{"compound": "GeSi2N4", "space_group": "Pm", "system": "+1% biaxial strain in the (001) plane", "method": "PBE", "maximum first-shell Ge–neighbour separation r_max [angstrom]": 1.875, "strain perpendicular to the (001) plane [%]": -0.722}
{"compound": "VZrSiGe", "space_group": "Pmm2, No. 25", "method": "PBEsol", "maximum first-shell Ge–neighbour separation r_max [angstrom]": 2.863}
{"compound": "ordered GeS0.5Se0.25Te0.25", "space_group": "Cm, No. 8", "system": "+1.5% uniaxial strain along [001]", "method": "PBEsol", "maximum first-shell Ge–neighbour separation r_max [angstrom]": 3.072, "mean lateral strain ε_lat [%]": -0.542}
{"compound": "Na2GeO3", "space_group": "Cmc21", "method": "r²SCAN", "maximum first-shell Ge–neighbour separation r_max [angstrom]": 1.826}
{"compound": "zirconium molybdenum iron germanide ZrMo3Fe3Ge6", "space_group": "Cmm2, No. 35", "method": "PBE", "remark": "not the ground state", "maximum first-shell Ge–neighbour separation r_max [angstrom]": 2.892}
{"compound": "Ni5Ge3", "space_group": "C2/c", "system": "at 15 GPa", "method": "PBEsol", "maximum first-shell Ge–neighbour separation r_max [angstrom]": 2.643, "ΔV/V0 [%]": -6.722}
{"compound": "ordered Sn0.5Ge0.5O2", "space_group": "Pmn2_1, No. 31", "method": "PBEsol", "maximum first-shell Ge–neighbour separation r_max [angstrom]": 1.962}
{"compound": "GeSi2O6", "space_group": "C2", "system": "+0.8% biaxial strain in the (100) plane", "method": "PBEsol", "maximum first-shell Ge–neighbour separation r_max [angstrom]": 1.744, "strain perpendicular to the (100) plane [%]": -0.420}
{"compound": "Pd5CoSi2Ge", "space_group": "Amm2", "system": "-3% uniaxial strain along [100]", "method": "PBEsol", "maximum first-shell Ge–neighbour separation r_max [angstrom]": 2.667, "mean lateral strain ε_lat [%]": 1.326}
{"compound": "ordered TiSi0.5Ge0.5", "space_group": "Pmmm, No. 47", "system": "-2% uniaxial strain along [001]", "method": "PBEsol", "maximum first-shell Ge–neighbour separation r_max [angstrom]": 2.854, "mean lateral strain ε_lat [%]": 0.618}
{"compound": "Ge2Bi2Te5", "space_group": "Cm, No. 8", "system": "-0.8% biaxial strain in the (001) plane", "method": "PBE", "maximum first-shell Ge–neighbour separation r_max [angstrom]": 3.437, "strain perpendicular to the (001) plane [%]": 0.383}
{"compound": "Sn3GeSi2N8", "space_group": "C2", "system": "+0.8% uniaxial strain along [010]", "method": "PBE", "maximum first-shell Ge–neighbour separation r_max [angstrom]": 1.913, "mean lateral strain ε_lat [%]": -0.322}
{"compound": "Zn2SnGeN4", "space_group": "Pc", "system": "at 5 GPa", "method": "PBE", "maximum first-shell Ge–neighbour separation r_max [angstrom]": 1.880, "ΔV/V0 [%]": -3.137}
{"compound": "TiMoGeSi3", "space_group": "C2", "system": "-2.25% biaxial strain in the (001) plane", "method": "PBEsol", "maximum first-shell Ge–neighbour separation r_max [angstrom]": 2.717, "strain perpendicular to the (001) plane [%]": 1.333}
{"compound": "ZrGe2SiO8", "space_group": "Cmmm", "system": "+0.8% biaxial strain in the (001) plane", "method": "PBEsol", "maximum first-shell Ge–neighbour separation r_max [angstrom]": 1.932, "strain perpendicular to the (001) plane [%]": -0.474}
{"compound": "ordered Co2Si0.75Ge0.25", "space_group": "Pm, No. 6", "system": "+1% biaxial strain in the (001) plane", "method": "PBE", "maximum first-shell Ge–neighbour separation r_max [angstrom]": 2.640, "strain perpendicular to the (001) plane [%]": -0.827}
{"compound": "ordered Ge0.5Si0.5O2", "space_group": "C2, No. 5", "system": "+1.5% biaxial strain in the (001) plane", "method": "PBEsol", "maximum first-shell Ge–neighbour separation r_max [angstrom]": 1.773, "strain perpendicular to the (001) plane [%]": -0.452}
{"compound": "MgGeSb2", "space_group": "Pna2_1, No. 33", "system": "-0.5% biaxial strain in the (001) plane", "method": "PBEsol", "maximum first-shell Ge–neighbour separation r_max [angstrom]": 2.659, "strain perpendicular to the (001) plane [%]": 0.362}
{"compound": "ZnGeO2", "space_group": "Cmc2_1, No. 36", "method": "rev-vdW-DF2", "maximum first-shell Ge–neighbour separation r_max [angstrom]": 1.893}
{"compound": "ordered NiGe0.5Si0.5", "space_group": "P2_1/m, No. 11", "system": "+1.2% uniaxial strain along [100]", "method": "PBEsol", "maximum first-shell Ge–neighbour separation r_max [angstrom]": 2.782, "mean lateral strain ε_lat [%]": -0.421}
{"compound": "Si4C3Ge", "space_group": "Amm2, No. 38", "system": "+2.4% uniaxial strain along [010]", "method": "r²SCAN", "maximum first-shell Ge–neighbour separation r_max [angstrom]": 2.235, "mean lateral strain ε_lat [%]": -0.564}
{"compound": "monoclinic cobalt monogermanide", "space_group": "C2/m, No. 12", "system": "-1.6% biaxial strain in the (001) plane", "method": "PBEsol", "maximum first-shell Ge–neighbour separation r_max [angstrom]": 2.471, "strain perpendicular to the (001) plane [%]": 1.125}
{"compound": "WMoGe2Si2", "space_group": "Amm2", "method": "r²SCAN", "maximum first-shell Ge–neighbour separation r_max [angstrom]": 2.722}
{"compound": "lanthanum palladium iron germanide LaPdFeGe2", "space_group": "F222, No. 22", "method": "PBEsol", "maximum first-shell Ge–neighbour separation r_max [angstrom]": 2.600}
{"compound": "Ni4GeSi3", "space_group": "P21", "system": "at 2 GPa", "method": "PBEsol", "maximum first-shell Ge–neighbour separation r_max [angstrom]": 2.710, "ΔV/V0 [%]": -1.104}
{"compound": "ordered Ge0.5Sn2.5N4", "space_group": "Pm, No. 6", "system": "+2% biaxial strain in the (001) plane", "method": "PBE", "maximum first-shell Ge–neighbour separation r_max [angstrom]": 1.989, "strain perpendicular to the (001) plane [%]": -1.750}
{"compound": "ordered Sr3Si0.5Ge0.5O", "space_group": "Pmma, No. 51", "method": "PBE", "maximum first-shell Ge–neighbour separation r_max [angstrom]": 3.332}
{"compound": "MoGeSi", "space_group": "Pnma", "system": "+1.2% biaxial strain in the (001) plane", "method": "PBEsol", "maximum first-shell Ge–neighbour separation r_max [angstrom]": 2.996, "strain perpendicular to the (001) plane [%]": -0.557}
{"compound": "ordered PtGe0.5Si0.5", "space_group": "Pmn2_1, No. 31", "system": "-1.5% uniaxial strain along [010]", "method": "PBEsol", "maximum first-shell Ge–neighbour separation r_max [angstrom]": 2.937, "mean lateral strain ε_lat [%]": 0.546}
{"compound": "GeSiCSn", "space_group": "Cm", "system": "at 10 GPa", "method": "r²SCAN", "maximum first-shell Ge–neighbour separation r_max [angstrom]": 3.057, "ΔV/V0 [%]": -10.85}
{"compound": "Pt3PdGe2Si2", "space_group": "Pm", "system": "-0.8% uniaxial strain along [001]", "method": "r²SCAN", "maximum first-shell Ge–neighbour separation r_max [angstrom]": 2.964, "mean lateral strain ε_lat [%]": 0.285}
{"compound": "Sn2Ge3Te5", "space_group": "Cm", "system": "+2.4% biaxial strain in the (001) plane", "method": "PBE", "remark": "doubtful", "maximum first-shell Ge–neighbour separation r_max [angstrom]": 3.441}